First-principles data

- Si-substituted BAs (F-43m, B-site dopant fraction 3.12%, dopant concentration 1.1×10²¹ cm⁻³), neutral dopants in a periodic supercell, undoped r2SCAN lattice parameters, without SOC: HSE06 on r²SCAN geometries (remark: not checked against measurements) ΔE_VBM (doped minus undoped, host cores aligned) -0.044 eV, Bloch character retained by the valence band edge 99 %, fraction of the valence band edge state on silicon 1.2 %, ΔEC on doping (host-core aligned) -0.134 eV, unfolded spectral weight of the conduction band minimum 99 %, percentage contribution of silicon to the conduction band minimum (CBM) 4.2 %
- InSb (F-43m) with Be replacing 6.25% of the In atoms (9.0×10²⁰ cm⁻³), periodic doping, neutral charge state, lattice vectors held at pristine r2SCAN+rVV10 values, SOC off: TASK on r²SCAN geometries (remark: not checked against measurements) ΔE_VBM (doped minus undoped, host cores aligned) 0.057 eV, Bloch character retained by the valence band edge 97 %, fraction of the valence band edge state on beryllium 0.6 %, ΔEC on doping (host-core aligned) 0.121 eV, unfolded spectral weight of the conduction band minimum 99 %, percentage contribution of beryllium to the conduction band minimum (CBM) 2.2 %
- InAlP2:Mg (P-4m2, [Mg] = 6.8×10²⁰ cm⁻³, 6.25% of Al sites), ordered alloy, neutral dopants in a periodic supercell, undoped r2SCAN lattice parameters, without SOC: HSE06 on r²SCAN geometries (remark: not checked against measurements) ΔE_VBM (doped minus undoped, host cores aligned) 0.079 eV, Bloch character retained by the valence band edge 98 %, fraction of the valence band edge state on magnesium 0.3 %, ΔEC on doping (host-core aligned) 0.052 eV, unfolded spectral weight of the conduction band minimum 99 %, percentage contribution of magnesium to the conduction band minimum (CBM) 0.3 %
- cubic SrTiO3 (Pm-3m) with H/(H+O) = 1.23% (6.2×10²⁰ cm⁻³), neutral dopants in a periodic supercell, undoped r2SCAN lattice parameters, without SOC: r2SCAN (remark: not checked against measurements) ΔE_VBM (doped minus undoped, host cores aligned) -0.047 eV, Bloch character retained by the valence band edge 96 %, fraction of the valence band edge state on hydrogen 0.0 %, ΔEC on doping (host-core aligned) 0.047 eV, unfolded spectral weight of the conduction band minimum 99 %, percentage contribution of hydrogen to the conduction band minimum (CBM) 0.0 %
- F_O-doped TiO2 anatase (I41/amd) at 3.12% O-site occupancy (1.8×10^21 cm^-3), neutral dopants in a periodic supercell, undoped r2SCAN lattice parameters, without SOC: LAK on r²SCAN geometries (remark: not checked against measurements) ΔE_VBM (doped minus undoped, host cores aligned) -0.095 eV, Bloch character retained by the valence band edge 95 %, fraction of the valence band edge state on fluorine 0.1 %, ΔEC on doping (host-core aligned) 0.039 eV, unfolded spectral weight of the conduction band minimum 98 %, percentage contribution of fluorine to the conduction band minimum (CBM) 0.0 %
- BAs (F-43m) with C on 1.56% of the B sites (5.7×10²⁰ cm⁻³), periodic array of neutral dopants, at the undoped r2SCAN lattice, no spin-orbit coupling: LAK on r²SCAN geometries (remark: not checked against measurements; its carriers are neither clearly free nor bound) ΔE_VBM (doped minus undoped, host cores aligned) -0.032 eV, Bloch character retained by the valence band edge 99 %, fraction of the valence band edge state on carbon 0.6 %, ΔEC on doping (host-core aligned) -0.084 eV, unfolded spectral weight of the conduction band minimum 90 %, percentage contribution of carbon to the conduction band minimum (CBM) 5.2 %
- Ge-doped InGaZnO4 (R3m, 11.1% of Zn sites substituted, 1.4×10²¹ cm⁻³), ordered uncharged dopants of point symmetry m, crystal with separate gallium and zinc layers, r2SCAN-optimized lattice of the undoped material, spin-orbit effects ignored: r2SCAN (remark: not checked against measurements) ΔE_VBM (doped minus undoped, host cores aligned) -0.165 eV, Bloch character retained by the valence band edge 71 %, fraction of the valence band edge state on germanium 0.1 %, ΔEC on doping (host-core aligned) -0.191 eV, unfolded spectral weight of the conduction band minimum 97 %, percentage contribution of germanium to the conduction band minimum (CBM) 2.2 %
- GaAlAs2:Cd (P-4m2, [Cd] = 6.8×10²⁰ cm⁻³, 6.25% of Ga sites), ordered alloy, neutral dopants in a periodic supercell, undoped r2SCAN lattice parameters, without SOC: TASK on r²SCAN geometries (remark: not checked against measurements) ΔE_VBM (doped minus undoped, host cores aligned) 0.117 eV, Bloch character retained by the valence band edge 91 %, fraction of the valence band edge state on cadmium 3.6 %, ΔEC on doping (host-core aligned) 0.064 eV, unfolded spectral weight of the conduction band minimum 85 %, percentage contribution of cadmium to the conduction band minimum (CBM) 0.3 %
- Si3Ge:Sb (P-4m2, [Sb] = 3.8×10²⁰ cm⁻³, 1.04% of Si sites), ordered-alloy crystal, periodically repeated neutral dopant, C2v site next to 2 Si and 2 Ge, fixed undoped r2SCAN cell, no spin–orbit coupling: r2SCAN (remark: not checked against measurements; another form is close in energy, and other methods may prefer it) ΔE_VBM (doped minus undoped, host cores aligned) -0.021 eV, Bloch character retained by the valence band edge 99 %, fraction of the valence band edge state on antimony 1.3 %, ΔEC on doping (host-core aligned) -0.036 eV, unfolded spectral weight of the conduction band minimum 99 %, percentage contribution of antimony to the conduction band minimum (CBM) 1.9 %
- Si_Ga-substituted α-Ga2O3 (R-3c) at an Si fraction of 1.56% on the Ga site, 6.5×10²⁰ cm⁻³, neutral dopants in a periodic supercell, undoped r2SCAN lattice parameters, without SOC: r2SCAN (remark: not checked against measurements) ΔE_VBM (doped minus undoped, host cores aligned) -0.009 eV, Bloch character retained by the valence band edge 98 %, fraction of the valence band edge state on silicon 0.0 %, ΔEC on doping (host-core aligned) -0.039 eV, unfolded spectral weight of the conduction band minimum 100 %, percentage contribution of silicon to the conduction band minimum (CBM) 0.5 %
- β-Ga2O3 (C2/m) with Ta on 2.5% of the Ga sites (9.5×10²⁰ cm⁻³), periodic array of neutral dopants, site beside 6 O, at the undoped r2SCAN lattice, site symmetry m, no spin-orbit coupling: LAK on r²SCAN geometries (remark: not checked against measurements) ΔE_VBM (doped minus undoped, host cores aligned) -0.045 eV, Bloch character retained by the valence band edge 96 %, fraction of the valence band edge state on tantalum 0.0 %, VBM spin splitting (minority − majority) 0.001 eV, ΔEC on doping (host-core aligned) -0.025 eV, unfolded spectral weight of the conduction band minimum 59 %
- Pb-substituted InP (F-43m, In-site dopant fraction 6.25%, dopant concentration 1.2×10²¹ cm⁻³), periodic doping, neutral charge state, lattice vectors held at pristine r2SCAN+rVV10 values, SOC off: r2SCAN (remark: not checked against measurements; its carriers are neither clearly free nor bound) ΔE_VBM (doped minus undoped, host cores aligned) -0.015 eV, Bloch character retained by the valence band edge 99 %, fraction of the valence band edge state on lead 1.2 %, VBM spin splitting (minority − majority) 0.038 eV
- 2H-MoS2 (P63/mmc) with Ta on 3.12% of the Mo sites (5.8×10²⁰ cm⁻³), bulk layered crystal, periodic array of neutral dopants, at the undoped r2SCAN+rVV10 lattice, no spin-orbit coupling: LAK on r²SCAN+rVV10 geometries (remark: not checked against measurements) ΔE_VBM (doped minus undoped, host cores aligned) 0.064 eV, Bloch character retained by the valence band edge 96 %, fraction of the valence band edge state on tantalum 2.1 %, ΔEC on doping (host-core aligned) 0.027 eV, unfolded spectral weight of the conduction band minimum 97 %, percentage contribution of tantalum to the conduction band minimum (CBM) 0.3 %
- AlSb (F-43m) with Sn replacing 1.56% of the Al atoms (2.7×10²⁰ cm⁻³), periodic doping, neutral charge state, lattice vectors held at pristine r2SCAN+rVV10 values, SOC off: TASK on r²SCAN geometries (remark: not checked against measurements) ΔE_VBM (doped minus undoped, host cores aligned) -0.007 eV, Bloch character retained by the valence band edge 99 %, fraction of the valence band edge state on tin 0.5 %, VBM spin splitting (minority − majority) 0.007 eV, ΔEC on doping (host-core aligned) 0.005 eV, unfolded spectral weight of the conduction band minimum 88 %
- GaSb (F-43m) with Zn replacing 3.12% of the Ga atoms (5.5×10²⁰ cm⁻³), periodic doping, neutral charge state, lattice vectors held at pristine r2SCAN+rVV10 values, SOC off: LAK on r²SCAN geometries (remark: not checked against measurements) ΔE_VBM (doped minus undoped, host cores aligned) 0.073 eV, Bloch character retained by the valence band edge 99 %, fraction of the valence band edge state on zinc 1.2 %, ΔEC on doping (host-core aligned) 0.063 eV, unfolded spectral weight of the conduction band minimum 97 %, percentage contribution of zinc to the conduction band minimum (CBM) 0.4 %
- 4H-SiC (P63mc) with Se on 1.56% of the C sites (7.6×10²⁰ cm⁻³), periodic array of neutral dopants, site beside 4 Si (hexagonal), at the undoped r2SCAN lattice, site symmetry m, no spin-orbit coupling: HSE06 on r²SCAN geometries (remark: not checked against measurements; another form is close in energy, and other methods may prefer it) ΔE_VBM (doped minus undoped, host cores aligned) 0.001 eV, Bloch character retained by the valence band edge 94 %, fraction of the valence band edge state on selenium 3.3 %, ΔEC on doping (host-core aligned) -0.040 eV, unfolded spectral weight of the conduction band minimum 75 %, percentage contribution of selenium to the conduction band minimum (CBM) 1.5 %